DFT results

| Compound | Space group | Theory | Remark | Formation energy [eV/atom] |
|---|---|---|---|---|
| AuH₄BiO₄ | P2/m | DFT (r2SCAN) | doubtful: it includes the strain energy of another functional's geometry | -0.89 |
| GeSSe | P3m1 | PET-OMat-S+D3(BJ) (machine-learned potential) | - | -0.24 |
| Mn₃Co | P4/mmm | DFT (r2SCAN) | doubtful: it includes the strain energy of another functional's geometry | 0.23 |
| Cd₃Mn₃B₄O₁₂ | R3 | PBE+U | - | -2.25 |
| NaLaZr₂O₆ | Imm2 | DFT (PBE) | - | -3.21 |
| Ag2GaAlO4 | C2/m | DFT (PBEsol) | - | -1.56 |
| Pt₈Ge₃Si₅ | Pm | rSCAN | doubtful: it includes the strain energy of another functional's geometry | -0.59 |
| Ba₃HfZr₂O₉ | Cmmm | DFT (r2SCAN) | doubtful: it includes the strain energy of another functional's geometry | -3.68 |